Computed values

aqueous complex formation ([Ba(H2O)9]^2+ + H2PO4^- = [Ba(H2PO4)(H2O)8]^+ + H2O), ligand, in any protonation state: phosphate by LC-ωPBE-D3(BJ)/SMD//B3LYP-D4 with no outer waters (remark: the same calculation in ωB97M-V/SMD missed its lab check; the method's mean absolute error on like measurements is 8.8 log units) => decadic logarithm of the complexation constant at 25 °C 0.6
the aqueous equilibrium [Ni(H2O)6]²⁺ + C10H8N2 ⇌ [Ni(C10H8N2)(H2O)4]²⁺ + 2 H2O, ligand, in any protonation state: 2,2′-bipyridine by PBE0-D3(BJ)/SMD//B3LYP-D4 with no outer waters (remark: the same calculation in ωB97M-V/SMD missed its lab check; the method's mean absolute error on like measurements is 8.8 log units) => decadic logarithm of the complexation constant at 25 °C 14.1
formation of [Ru(C2H4N4)(OH)(H2O)4]²⁺ from [Ru(H2O)6]³⁺ and C2H3N4⁻ in aqueous solution with release of H2O, ligand, in any protonation state: 3-amino-1,2,4-triazole by r²SCAN-D4/SMD//B3LYP-D4 with 12 explicit outer waters (remark: the same calculation in ωB97M-V/SMD missed its lab check; the method's mean absolute error on like measurements is 1.9 log units) => decadic logarithm of the complexation constant at 25 °C 19.2
[Ru(H2O)6]³⁺(aq) + Br⁻(aq) ⇌ [RuBr(H2O)5]²⁺(aq) + H2O by LC-ωPBE-D3(BJ)/SMD//B3LYP-D4 with no outer waters (remark: the same calculation in ωB97M-V/SMD missed its lab check; the method's mean absolute error on like measurements is 8.8 log units) => decadic logarithm of the complexation constant at 25 °C 12.3
displacement of one H2O from aqueous [Y(H2O)8]³⁺ by C2O4²⁻ to form [Y(C2O4)(H2O)7]⁺, ligand, in any protonation state: oxalate by ωB97M-V/C-PCM//B3LYP-D4 with no outer waters (remark: the same calculation in ωB97M-V/SMD missed its lab check) => decadic logarithm of the complexation constant at 25 °C 23.2
reaction [Cu(H2O)6]²⁺ + C6H4NO2⁻ ⇌ [Cu(C6H4NO2)(H2O)4]⁺ + 2 H2O in aqueous solution, ligand, in any protonation state: picolinate by r²SCAN-D4/SMD//B3LYP-D4 with 12 explicit outer waters (remark: the same calculation in ωB97M-V/SMD missed its lab check; the method's mean absolute error on like measurements is 1.9 log units) => decadic logarithm of the complexation constant at 25 °C 10.5
the aqueous equilibrium [Bi(H2O)8]³⁺ + CH2N5⁻ ⇌ [Bi(CH3N5)(OH)(H2O)5]²⁺ + 2 H2O, ligand, in any protonation state: 5-aminotetrazolate by DLPNO-CCSD(T)/CBS//B3LYP-D4 plus ωB97M-V/SMD solvation with no outer waters (remark: the same calculation in ωB97M-V/SMD missed its lab check; the method's mean absolute error on like measurements is 9.5 log units) => decadic logarithm of the complexation constant at 25 °C 10.4
conversion of [Ni(H2O)6]²⁺ to dissolved [Ni(C5H7NO4)(H2O)3] in water with uptake of one C5H7NO4²⁻ and loss of 3 H2O, ligand, in any protonation state: L-glutamate by ωB97M-V/SMD//B3LYP-D4 with 12 explicit outer waters (remark: this method missed its lab check; the method's mean absolute error on like measurements is 1.8 log units) => decadic logarithm of the complexation constant at 25 °C 9.5, standard reaction free energy ΔG° at 25 °C -54.4 kJ mol⁻¹
F⁻ coordination to aqueous [SiF4(H2O)2] forming [SiF5(H2O)]⁻ with loss of H2O by ωB97M-V/C-PCM//B3LYP-D4 with no outer waters (remark: the same calculation in ωB97M-V/SMD missed its lab check) => decadic logarithm of the complexation constant at 25 °C 22.6
reaction of the [Cu(H2O)4]⁺ cation with the SO3²⁻ dianion in water to produce [Cu(SO3)(H2O)2]⁻ plus 2 H2O, ligand, in any protonation state: sulfite by r²SCAN-D4/SMD//B3LYP-D4 with 12 explicit outer waters (remark: the same calculation in ωB97M-V/SMD missed its lab check; the method's mean absolute error on like measurements is 1.9 log units) => decadic logarithm of the complexation constant at 25 °C 8.8
the aqueous equilibrium [SnF3]⁻ + F⁻ ⇌ [SnF4]²⁻ by ωB97M-V/SMD//B3LYP-D4 with no outer waters (remark: this method missed its lab check; the method's mean absolute error on like measurements is 8.1 log units) => decadic logarithm of the complexation constant at 25 °C 1.6, standard reaction free energy ΔG° at 25 °C -9.2 kJ mol⁻¹
formation of [Ga(CH3S)(H2O)5]²⁺ from [Ga(H2O)6]³⁺ and CH3S⁻ in aqueous solution with release of H2O, ligand, in any protonation state: methanethiolate by r²SCAN-D4/SMD//B3LYP-D4 with no outer waters (remark: the same calculation in ωB97M-V/SMD missed its lab check; the method's mean absolute error on like measurements is 8.8 log units) => decadic logarithm of the complexation constant at 25 °C 22.0